- HfTa2O6 in P-3m1: optB86b-vdW (remark: doubtful: it includes the strain energy of another functional's geometry) heat of formation -2.96 eV per atom
- SbSeI in Pnma, #62: r2SCAN+D3(BJ) calculated bandgap 1.59 eV [lab value: band gap = 1.7 eV (single crystal, indirect)]
- Ni$_{2}$Cu$_{3}$ in C2/m, #12, uniaxially strained by -2% along [100]: DFT-PBEsol cell volume per atom 10.9 Å³/atom
- In$_{2}$Ga$_{2}$AlN$_{5}$ in Imm2, #44, -1% (001) biaxial strain: DFT-PBEsol a-axis length 3.250 Å, cell parameter along the b axis 16.29 Å, unit-cell edge length c 4.743 Å, volumetric mass density 6.164 g/cm^3, nearest-neighbor distance averaged over all atoms 1.962 Å, shortest Al–neighbor distance in the first coordination shell 1.888 Å